Calculated properties

Crystal  Symmetry  System  observed  Functional  Bulk elastic modulus [GPa]
Na5YSe2S2  P2_1, #4  -  -  PET-OMat-S (machine-learned potential)  22
Li2AgBi  Cmcm, #63  -  -  PBEsol+D3  39
rock-salt titanium mononitride  -  -  bulk modulus = 318 GPa (rock-salt)  DFT (PBEsol)  302
Fe3Al  Fm-3m  -  bulk modulus = 136 GPa (298 K, isothermal)  PET-OMat-S (machine-learned potential)  130
MnNi3Al2  I4/mmm, #139  I4/mmm site ordering, fraction of unlike pairs = 67%  -  MACE-MPA-0 (machine-learned potential)  157
TaVN2  P-6, #174  -  -  PET-OMat-S (machine-learned potential)  289
gallium antimonide-I  -  -  bulk modulus = 57 GPa (zincblende)  DFT (PBE)  45
Mg3HgS2Se2  Pmm2  -  -  PET-OMat-S (machine-learned potential)  48